When LaMnSiN (P4/nmm) is calculated with PBEsol+DMFT, the maximum long-time d-shell magnetic moment in the paramagnetic phase is 1.590 μ_B and the largest unscreened (instantaneous) d-shell local moment is 2.415 μ_B.

When NaNbS2 (P-6m2) is calculated with PBEsol+DMFT, the maximum long-time d-shell magnetic moment in the paramagnetic phase is 0.000 μ_B and the largest unscreened (instantaneous) d-shell local moment is 1.652 μ_B.

When Mn2Mo3Pt2Ni3 (P4/mmm) (+1% biaxial strain in the (110) plane) is calculated with PBEsol+DMFT, the maximum long-time d-shell magnetic moment in the paramagnetic phase is 3.569 μ_B and the largest unscreened (instantaneous) d-shell local moment is 3.724 μ_B.

We ran PBEsol+DMFT on Y3Ni2Ag3 (P-62m) and found that its maximum long-time d-shell magnetic moment in the paramagnetic phase is 0.039 μ_B, its largest unscreened (instantaneous) d-shell local moment is 0.982 μ_B and its ratio of the quasiparticle effective mass to the band mass is 1.055.

When VMoB2 (P-1) is calculated with PBEsol+DMFT, the maximum long-time d-shell magnetic moment in the paramagnetic phase is 0.114 μ_B, the largest unscreened (instantaneous) d-shell local moment is 1.771 μ_B and the ratio of the quasiparticle effective mass to the band mass is 1.153.

We ran PBEsol+DMFT on Fe3Rh4Si (I4/mmm) and found that its maximum long-time d-shell magnetic moment in the paramagnetic phase is 2.835 μ_B and its largest unscreened (instantaneous) d-shell local moment is 2.993 μ_B.

We ran PBEsol+DMFT on Sr2TiNbO6 (C2/m) and found that its maximum long-time d-shell magnetic moment in the paramagnetic phase is 0.151 μ_B, its largest unscreened (instantaneous) d-shell local moment is 1.434 μ_B and its ratio of the quasiparticle effective mass to the band mass is 1.225.

We ran PBEsol+DMFT on Fe3GaTl2 (P4/mmm) and found that its maximum long-time d-shell magnetic moment in the paramagnetic phase is 2.169 μ_B and its largest unscreened (instantaneous) d-shell local moment is 2.478 μ_B.

We ran PBEsol+DMFT on GdCoPb5 (P4/mmm) (+1% biaxial strain in the (001) plane) and found that its maximum long-time d-shell magnetic moment in the paramagnetic phase is 0.448 μ_B, its largest unscreened (instantaneous) d-shell local moment is 1.485 μ_B and its ratio of the quasiparticle effective mass to the band mass is 1.425.

We ran PBEsol+DMFT on ScMn2Al5 (I4/mmm) and found that its maximum long-time d-shell magnetic moment in the paramagnetic phase is 2.614 μ_B and its largest unscreened (instantaneous) d-shell local moment is 3.007 μ_B.

When MgLa2CrO6 (R-3) (+1.6% biaxial strain in the (0001) plane) is calculated with PBEsol+DMFT, the maximum long-time d-shell magnetic moment in the paramagnetic phase is 1.955 μ_B and the largest unscreened (instantaneous) d-shell local moment is 2.293 μ_B.

When ordered MnSe0.75S0.25 (P-43m) (on the lattice of Mg4Se3S) is calculated with PBEsol+DMFT, the maximum long-time d-shell magnetic moment in the paramagnetic phase is 4.507 μ_B and the largest unscreened (instantaneous) d-shell local moment is 4.550 μ_B.

We ran PBEsol+DMFT on CrNi2Al3 (P4/mmm) (remark: not the ground state) and found that its maximum long-time d-shell magnetic moment in the paramagnetic phase is 2.474 μ_B and its largest unscreened (instantaneous) d-shell local moment is 3.009 μ_B.

We ran PBEsol+DMFT on SrCu2O3 (Pmmn) (+1.6% biaxial strain in the (010) plane) and found that its maximum long-time d-shell magnetic moment in the paramagnetic phase is 0.791 μ_B and its largest unscreened (instantaneous) d-shell local moment is 0.920 μ_B.

We ran PBEsol+DMFT on V2OH2F2 (C2/c) (+2.4% shear strain between [010] and [001]) and found that its maximum long-time d-shell magnetic moment in the paramagnetic phase is 2.084 μ_B and its largest unscreened (instantaneous) d-shell local moment is 2.364 μ_B.

When Sr2Ni2As2N (C2/m) is calculated with PBEsol+DMFT, the maximum long-time d-shell magnetic moment in the paramagnetic phase is 0.104 μ_B, the largest unscreened (instantaneous) d-shell local moment is 1.083 μ_B and the ratio of the quasiparticle effective mass to the band mass is 1.242.

When Sr3RuO6 (C2/m) (-0.5% uniaxial strain along [100]) is calculated with PBEsol+DMFT, the maximum long-time d-shell magnetic moment in the paramagnetic phase is 1.448 μ_B and the largest unscreened (instantaneous) d-shell local moment is 2.106 μ_B.

When Ti2CoAl5 (P4/mmm) (at 3 GPa) is calculated with PBEsol+DMFT, the maximum long-time d-shell magnetic moment in the paramagnetic phase is 0.459 μ_B, the largest unscreened (instantaneous) d-shell local moment is 1.647 μ_B and the ratio of the quasiparticle effective mass to the band mass is 1.424.

We ran PBEsol+DMFT on Fe5Ga2Pb (I4/mmm) and found that its maximum long-time d-shell magnetic moment in the paramagnetic phase is 2.488 μ_B and its largest unscreened (instantaneous) d-shell local moment is 2.704 μ_B.

We ran PBEsol+DMFT on CrCo3 (I4/mmm) (+1% biaxial strain in the (001) plane, other dimensions held) and found that its maximum long-time d-shell magnetic moment in the paramagnetic phase is 0.497 μ_B, its largest unscreened (instantaneous) d-shell local moment is 2.091 μ_B and its ratio of the quasiparticle effective mass to the band mass is 1.678.

We ran PBEsol+DMFT on NiPbF6 (R-3) and found that its maximum long-time d-shell magnetic moment in the paramagnetic phase is 1.906 μ_B and its largest unscreened (instantaneous) d-shell local moment is 1.932 μ_B.

We ran PBEsol+DMFT on AlMnSb2O8 (Cmmm) (on the lattice of CrMnSb2O8) and found that its maximum long-time d-shell magnetic moment in the paramagnetic phase is 3.922 μ_B and its largest unscreened (instantaneous) d-shell local moment is 3.995 μ_B.

When ordered Ba0.5Ca0.5Mn4As2 (P2/m) is calculated with PBEsol+DMFT, the maximum long-time d-shell magnetic moment in the paramagnetic phase is 3.757 μ_B and the largest unscreened (instantaneous) d-shell local moment is 3.860 μ_B.

We ran PBEsol+DMFT on NbMnRuGa (F-43m) and found that its maximum long-time d-shell magnetic moment in the paramagnetic phase is 1.220 μ_B, its largest unscreened (instantaneous) d-shell local moment is 2.244 μ_B and its ratio of the quasiparticle effective mass to the band mass is 1.954.